DFT results

- CaCN2 (space group R-3m), Ga substituting for C, 1 in 8: DFT (r2SCAN) energy of substitution 4.5 eV